DFT results

Ga/InAs(100) interface; r2SCAN with HSE06 band edges (remark: this method failed a lab check: a barrier's change between two contacts on one III–V crystal; this method failed a lab check: a barrier's change between two nitrides or other such compounds on Si or Ge); Schottky barrier Φ_n -0.31 eV; Schottky barrier Φ_p 0.56 eV